Task: estimate the B3LYP-D4/C-PCM result for the third transition structure of water cleaving the Si-O bond of Si(OH)2F-OSiH3 (SiO2 cluster model) in aqueous solution (1 further explicit water, in pure water, associative path; at this point: Si-O breaks).
Answer: length of the Si–O bond to the leaving group 2.142 Å and magnitude of the imaginary vibrational frequency 52 cm-1

Task: estimate the RPBE//rev-vdW-DF2 result for the dissociation SiH3N(CH3)2* → N(CH3)2* + SiH3* on the Si-terminated RhSi(011) surface (MnP structure, axis setting b < a < c) precovered with 12.6 Si atoms per nm² (supercell area of 1.58 nm²) (remark: the surface itself rearranges; the search may have missed a lower arrangement of the layer; DFT didn't follow the whole path).
Answer: activation energy of the reverse reaction from the separately adsorbed products 1.11 eV and saddle-point energy with respect to the gaseous reactant 0.78 eV

Task: estimate the r2SCAN on HSE06 geometries result for N on O's site next to interstitial H in alpha-quartz GeO2 [P3121] (charge +1, spin 1/2, about C1 symmetry, nucleus: O with 2 Ge at 1.74 to 1.75 Å, 3.28 Å from the atom with the most spin) (remark: in a test radical the isotropic part was over 25% off the all-electron value).
Answer: isotropic ¹⁷O hyperfine constant A_iso -2.43 MHz and anisotropic ¹⁷O hyperfine coupling constant b (A∥ = a + 2b) -1.44 MHz

Task: estimate the r²SCAN result for the 13 O atoms (those within 4 Å of the defect) at an O vacancy holding one H (charge +1; as H on metal; the missing O was bonded to 3 In and 1 Zn; nearest metals In at 2.1 Å, In at 2.2 Å, In at 2.6 Å, Zn at 3.3 Å and In at 3.4 Å) in amorphous In-Zn oxide (In:Zn = 5:1) (remark: not checked against measurements; a learned potential made the glass; without the cell's charged background, about 0.2 eV higher per unit of positive charge).
Answer: average initial-state O 1s BE shift vs. the same atoms in the defect-free cell 0.00 eV

Task: estimate the DD-r2SCAN result for the hafnium–nitrogen complex (HfGa–NO) in beta-gallium(III) oxide (lowest formation energy configuration for each q) (remark: the pair may not be bound; not checked against measurements).
Answer: lowest principal value of the elastic dipole tensor for q = +2, EF = E_VBM (positive = expansive) 1.2 eV, elastic dipole tensor, middle principal component, q = +2, EF at VBM, positive if the defect expands the lattice 16.2 eV and maximum eigenvalue of the elastic dipole tensor Pij for q = +2 and EF = E_VBM (positive = expansive) 19.4 eV

Q: What does optB88-vdW//rev-vdW-DF2 give for the reaction Al(CH3CH(CH2)CH3)(acac)* → Al(CH3CH(CH2)CH3)* + acac* on Al-terminated Ni2Al3(10-11) (acac: acetylacetonate) (remark: this method puts whole depositions too far uphill)?
A: The reaction energy relative to isolated adsorbed species, without coadsorbate interactions is 0.30 eV.

Q: What does HSE06 give for the tin–tellurium complex (SnSi–TeSi) in diamond cubic silicon (μ_tot(q = +1) = 1 μB, μ_tot(q = 0) = 0 μB) (remark: depends on the cell's size)?
A: The configuration-coordinate difference ΔQ between the q = +1 and q = 0 equilibrium geometries is 0.40 amu^½ Å and the max. atomic displacement, +1/0 is 0.03 Å.

Task: estimate the ωB97M-V/C-PCM//B3LYP-D4 result for the aqueous cleavage of the Si-O bond of Si(OH)F2-OH by HO2⁻ (keeping its O-O bond) (plus 3 explicit H2O, etchant conc. 1 M, proceeding associatively) (remark: this method missed its lab check).
Answer: Gibbs free energy barrier at 25 °C (largest rise from the reactants or any preceding minimum, including off-path minima) 90.3 kJ mol⁻¹ and base-10 logarithm of the per-bond Eyring rate in s⁻¹ at 25 °C and an etchant concentration of 1 mol L⁻¹ -3.0

Task: estimate the DD-r2SCAN result for Re on Mg's site in MgO [Fm-3m] (net spin 2 μB at charge +1 and 1 μB at charge 0) (remark: such values missed their lab check).
Answer: lattice relaxation energy in charge state +1, starting from the relaxed structure of charge state 0 1.29 eV, electron–phonon coupling strength (Huang–Rhys factor) in charge state +1, from the geometry of charge state 0 16, energy of the effective phonon mode at charge +1, 1D configuration coordinate for the +1/0 transition 79 meV, lattice relaxation energy in charge state 0, starting from the relaxed structure of charge state +1 1.27 eV, electron–phonon coupling strength (Huang–Rhys factor) in charge state 0, from the geometry of charge state +1 16 and energy of the effective phonon mode at charge 0, 1D configuration coordinate for the +1/0 transition 77 meV

Task: estimate the ωB97X-D3(BJ) result for the protonolysis reaction MoO(OH)2Cl2(g) + H2O(g) → MoO(OH)3Cl(g) + HCl(g).
Answer: S(TS) − S(separated reactants) at 298 K and 1 bar on the singlet spin surface -154.4 J/(mol K) and ZPE correction to the singlet barrier height measured from the isolated reactants -2.8 kJ mol⁻¹

Q: What does LC-ωPBE-D3(BJ)/SMD//B3LYP-D4 with no outer waters and a literature proton hydration energy give for the aqueous-phase deprotonation step [As(C3H3O4)(OH)2] → [As(C3H2O4)(OH)2]⁻ + H⁺ (ligand, in any protonation state: malonate) (remark: the same calculation in ωB97M-V/SMD missed its lab check; the method's mean absolute error on like measurements is 4.1 log units)?
A: The pK_a at 25 °C is 8.2.

Q: What does r2SCAN + transition-state theory give for H interstitial in amorphous In-Si-O (In:Si = 5:1) (155-atom model no. 5) (remark: a learned potential made the glass; the activation energy is too high, to judge by measurements on In-Ga-Zn oxides)?
A: The log10 diffusion coefficient (cm²/s) of the defect with charge +1 at T = 100 °C is -17.1, the log10 diffusion coefficient (cm²/s) of the defect with charge +1 at T = 200 °C is -13.7, the log10 diffusion coefficient (cm²/s) of the defect with charge +1 at T = 300 °C is -11.5 and the log10 diffusion coefficient (cm²/s) of the defect with charge +1 at T = 400 °C is -9.9.